Simulation summary

compound; space group; system; theory; remark; result
AsI₆Sb; R3; -; PBE+D3(BJ); -; "hole mass (harmonic mean over directions) 0.898 m_e; shear modulus (Hill average) 8.29 GPa; Young's modulus (Hill average) 20.62 GPa; highest zone-centre vibration of the computed cell 180.6 cm⁻¹; energy of mixing from SbI3 and AsI3 in the R-3 structure 3.432 meV/atom; Poisson's ratio (Hill average) 0.244"
ordered MoS₁.₅Se₀.₅; Pm; 2D form, 1L; DFT-LDA; doubtful; hole mass (harmonic mean over directions) 0.589 m_e
Al₅As₃GaP₃; Pmm2; -; RPBE; -; "hole mass (harmonic mean over directions) 0.261 m_e; energy of mixing from GaAl5As6 and GaAl5P6 in the Pmm2 structure 8.391 meV/atom"
Zn5CdS2Se4; R3; -; r2SCAN meta-GGA; -; "hole mass (harmonic mean over directions) 0.363 m_e; energy of mixing from Cd3SSe2 and Zn3SSe2 in the R3 structure 15.45 meV/atom"
MoS₃Se₃W₂; Cm; 2D form, 1L; GLLB-SC; -; hole mass (harmonic mean over directions) 0.494 m_e
Ag₃CuI₄; P4̄3m; -; WC; -; "hole mass (harmonic mean over directions) 0.429 m_e; highest zone-centre vibration of the computed cell 156.7 cm⁻¹; energy of mixing from CuI and AgI in the F-43m structure 2.479 meV/atom"
ordered Sn₀.₅Si₀.₃₇₅Ge₀.₁₂₅O₂; Immm; -; r2SCAN+rVV10; -; "hole mass (harmonic mean over directions) 1.358 m_e; energy of mixing from SnGeO4 and SnSiO4 in the Cmmm structure 2.788 meV/atom"
rhombohedral I₃Sb; R3̄; 2D form, 2 layers thick; DFT-LDA; -; hole mass (harmonic mean over directions) 1.742 m_e
ordered In₀.₅Ga₀.₅Se₀.₅Te₀.₅; R3m; 2D form, 3 layers thick; DFT (PBEsol); -; hole mass (harmonic mean over directions) 1.790 m_e
ClHKNa; I4̄m2; -; DFT (PBE); -; "hole mass (harmonic mean over directions) 4.845 m_e; highest zone-centre vibration of the computed cell 847.0 cm⁻¹"
In3Ga2P5; Imm2; -; DFT-LDA; -; hole mass (harmonic mean over directions) 0.153 m_e
Al₂LaO₁₂Y₅; Cm; -; DFT (PBEsol); doubtful; hole mass (harmonic mean over directions) 1.945 m_e
ordered YScAl₀.₅Ga₀.₅N₃; C2; -; DFT (PBEsol); -; hole mass (harmonic mean over directions) 0.436 m_e
InN₆Sc₅; C2/m; -; DFT (PBEsol); -; hole mass (harmonic mean over directions) 0.485 m_e
BiSb₃Se₂Te₄; Pm; -; rev-vdW-DF2; doubtful: the gap is so narrow that the bands may be inverted; hole mass (harmonic mean over directions) 0.241 m_e
ordered Ga₀.₂Al₀.₈As₀.₂Sb₀.₈; P1; -; DFT (PBE); doubtful: it relaxed to a cell whose proportions differ from the given one's by over 8%; "hole mass (harmonic mean over directions) 0.279 m_e; shear modulus (Hill average) 30.68 GPa; Young's modulus (Hill average) 76.78 GPa; Poisson's ratio (Hill average) 0.251; Vickers hardness (empirical estimate) 4.633 GPa"
SnSi7C8; F-43m; -; GFN1-xTB (tight binding); doubtful; hole mass (harmonic mean over directions) 0.842 m_e
alpha-CsCl; Pm-3m; -; r2SCAN meta-GGA; -; hole mass (harmonic mean over directions) 1.475 m_e
Al₅AsGaPSb₄; Pm; -; DFT (PBE); -; "hole mass (harmonic mean over directions) 0.159 m_e; energy of mixing from GaAl5PAs5 and GaAl5PSb5 in the Pm structure 10.26 meV/atom"
CdO₆Ta₂; C2/m; -; DFT (PBEsol); -; "hole mass (harmonic mean over directions) 1.138 m_e; shear modulus (Hill average) 49.55 GPa; Young's modulus (Hill average) 130.1 GPa; highest zone-centre vibration of the computed cell 832.9 cm⁻¹; Poisson's ratio (Hill average) 0.313; longitudinal speed of sound in a polycrystal 4.801 km/s"
CdSSe₂Zn₂; Cm; -; DFT-LDA; -; "hole mass (harmonic mean over directions) 0.197 m_e; shear modulus (Hill average) 26.68 GPa; Young's modulus (Hill average) 70.97 GPa; Poisson's ratio (Hill average) 0.330; longitudinal speed of sound in a polycrystal 4.437 km/s"
ordered Mg₀.₅Cd₀.₅GeP₂; I4̄; -; DFT (PBEsol); -; "hole mass (harmonic mean over directions) 0.247 m_e; shear modulus (Hill average) 33.44 GPa; Young's modulus (Hill average) 86.73 GPa; highest zone-centre vibration of the computed cell 379.6 cm⁻¹; energy of mixing from MgGeP2 and CdGeP2 in the I-42d structure -1.759 meV/atom; Poisson's ratio (Hill average) 0.297"
ordered AgGaS₁.₅Te₀.₂₅Se₀.₂₅; P1; -; mBJ; doubtful; hole mass (harmonic mean over directions) 0.853 m_e
ordered HfS₁.₅Se₀.₅; Cm; -; rVV10; -; hole mass (harmonic mean over directions) 0.382 m_e